Calculated properties

Within PET-MAD-S 1.6 (machine-learned potential), orthorhombic Zn$_4$SeS$_2$Te [Amm2] is found to have a transverse wave speed c$_T$ in a polycrystalline solid of 2.463 km s⁻¹ and a Θ$_D$ (elastic) of 289.9 K.
Within GGA-PBE, tetragonal BaLi$_4$N$_2$ [I4$_1$/amd] (remark: without LO-TO splitting) is found to have a top zone-centre optical mode of 670 cm^-1.
the hexagonal CaSrO$_2$ (11$\bar{2}$0) surface [P$\bar{6}$m2] (6.8 Å thick layer) was studied in MACE-MPA-0 (machine-learned potential), where its γ$_{surf}$ equals 0.95 J/m^2.
Ga3AlSb4 [Amm2] was studied in LDA, where its mean atomic volume equals 28.0 Å^3/atom.
rhombohedral YLaGa$_2$O$_6$ [R32] was studied in GGA-PBE (remark: doubtful: the cell and its end members may not have kept one structure), where its enthalpy of mixing ΔH$_{mix}$ from the R$\bar{3}$c end members GaYO$_3$ and GaLaO$_3$ equals 9.272 meV/atom.
Within GGA-PBE, trigonal Sn$_2$GeSeTe$_2$ [P3m1] is found to have a unit cell dimension a of 4.331 angstrom, a lattice parameter c of 10.97 angstrom, a density of 6.003 g/cm3, a mean nearest-neighbour distance of 2.942 angstrom and a minimum distance between any two atoms of 2.890 angstrom.
the AlB2-type magnesium diboride (11$\bar{2}$0) surface (7.7 Å thick layer) was studied in GGA-PBE, where its D(E) averaged from about 0.2 eV below to about 0.2 eV above E$_F$ equals 0.337 states/eV per atom.
A neutral Hf-on-Zr antisite in trigonal ZrHf$_2$CN$_2$ [P3m1] (cell size N$_{atoms}$ = 24) was studied in RPBE, where its D(E) averaged from about 0.4 eV below to about 0.4 eV above E$_F$ equals 0.279 states/eV per atom.